Calculated properties

GeH2(OH)-SGeH3 + Br2 reaction in water (Ge–S bond oxidation, cluster model of GeS2), with 3 extra water molecules treated explicitly, 1 mol L⁻¹ etchant, oxidation via a multistep mechanism by PBE0-D3(BJ)/SMD//B3LYP-D4 (remark: this method missed its lab check; no saddle was found, so a constrained structure stands in for it; in ωB97M-V/SMD it lies below a neighboring minimum, so is no barrier from that side) → ΔG‡(TS1) vs. separated reactants (S–Br formation, 25 °C) 26.5 kJ mol⁻¹, Gibbs energy of the fourth transition state relative to the separated reactants (Br-Br breaks, 25 °C) -24.0 kJ/mol
the aqueous cleavage of the Ge-O bond of GeF3-OSiH3 (a cluster model of SiGe's oxide) by HF with H3O⁺, 3 further explicit waters, etchant at 1 mol/L, its parts already together, associative path by r2SCAN-D4/SMD//B3LYP-D4 (remark: this method missed its lab check; no saddle was found, so a constrained structure stands in for it; in ωB97M-V/SMD it lies below a neighboring minimum, so is no barrier from that side) → ΔG‡(TS1) vs. separated reactants (Ge–F formation + H transfer, 25 °C) 30.4 kJ mol⁻¹
Si-H bond cleavage in Si(GeH3)2F-H (a cluster model of SiGe) by F⁻ in aqueous solution, 3 added explicit waters, c(etchant) = 1 mol/L, along the associative path by ωB97M-V/C-PCM//B3LYP-D4 (remark: this method missed its lab check; no saddle was found, so a constrained structure stands in for it) → ΔG‡(TS1) vs. separated reactants (Si–F formation, 25 °C) 41.3 kJ mol⁻¹
the aqueous oxidation of the Si-Si bond of Si(OSiH3)3-SiH3 (a cluster model of silicon under its native oxide) by peracetic acid, 3 further explicit waters, etchant at 1 mol/L, multistep oxidation by ωB97M-V/C-PCM//B3LYP-D4 (remark: this method missed its lab check; in ωB97M-V/SMD it lies below a neighboring minimum, so is no barrier from that side) → ΔG‡(TS1) vs. separated reactants (Si–O formation + H transfer, 25 °C) 82.9 kJ mol⁻¹